bare tetragonal W2N(001), of the β-Mo2N type, MoO2Cl2 adsorbed, 1.46 nm² cell by rev-vdW-DF2//r²SCAN+rVV10 (remark: not checked against measurements; its electronic state is in doubt; the slab has a lower form) => non-dissociative adsorption energy (negative if bound) -6.04 eV
gas-phase dissociation EtC≡CEt⁺ → CH3CH2CC⁺ (rearranged) + C2H5, parent molecule: 3-hexyne by ωB97M-V//ωB97X-D3(BJ) (remark: not checked against measurements) => dissociation energy (T = 0 K) 3.96 eV
substitutional oxygen on the inner nitrogen sublattice of a free-standing WSi2N4 monolayer by r²SCAN+rVV10 (remark: one charge is never the lowest in HSE06 (negative U); such values missed their lab check) => (0/1+) level relative to the valence band maximum 1.52 eV, (0/1+) level's depth below the conduction band minimum 0.72 eV, vacuum-referenced (+1/0) charge transition level -3.70 eV, (1-/0) level relative to the valence band maximum 1.63 eV, (1-/0) level's depth below the conduction band minimum 0.61 eV, vacuum-referenced (0/-1) charge transition level -3.58 eV
an isolated pair of neutral Si and Ge atoms, lowest electronic state found, classical scattering by the repulsive part of the potential, Ge striking Si at rest, by laboratory energy by scalar-relativistic r²SCAN (remark: not checked against measurements) => S_n at 359 eV 450 eV Å², S_n at 1076 eV 791 eV Å², S_n at 3586 eV 1360 eV Å², S_n at 10758 eV 1890 eV Å²
Al(CH3)2Cl adsorbate on the Al/Ni-terminated NiAl(110) facet by r²SCAN+rVV10//rev-vdW-DF2 (remark: the same calculation in rev-vdW-DF2 missed its lab check on binding energies) => harmonic Gibbs free energy of adsorption at 10 Pa and 200 °C 0.04 eV, harmonic Gibbs free energy of adsorption at 10 Pa and 300 °C 0.31 eV, harmonic Gibbs free energy of adsorption at 10 Pa and 400 °C 0.57 eV
the gas-phase dissociative ionization e⁻ + AlMe2(vinyl) → AlMe(vinyl)⁺ + CH3 + 2 e⁻ by PBE0-D3(BJ)//ωB97X-D3(BJ) (remark: not checked against measurements) => thermodynamic threshold energy at 0 K 9.66 eV
CuF⁻ formation by electron attachment to gas-phase CuFCl with loss of a neutral chlorine atom by B2GP-PLYP-D3(BJ)//ωB97X-D3(BJ) (remark: not checked against measurements) => thermodynamic threshold energy at 0 K 1.11 eV
amorphous indium gallium zinc oxide with an atomic ratio of In:Ga:Zn = 1:3:6, O atom (neighbours Ga at 1.90 Å (which has 3 O), Zn at 1.96 Å (3 O), Zn at 2.02 Å (4 O), In at 2.31 Å (6 O); 2.3 Å from the defect) at an O vacancy holding one H (charge 0; as H on metal; the missing O was bonded to 2 In, 1 Ga and 1 Zn; nearest metals In at 1.9 Å, Zn at 2.0 Å, Ga at 2.6 Å, In at 2.6 Å and Zn at 3.0 Å) by LAK on r²SCAN geometries (remark: not checked against measurements; a learned potential made the glass; this form is never the stable one in HSE06) => isotropic ¹⁷O hyperfine constant a_iso -59.0 MHz, smallest-magnitude principal component of the oxygen-17 hyperfine interaction -47.8 MHz, intermediate-magnitude ¹⁷O A-tensor principal component -48.0 MHz, ¹⁷O HFC tensor principal value of greatest magnitude -81.2 MHz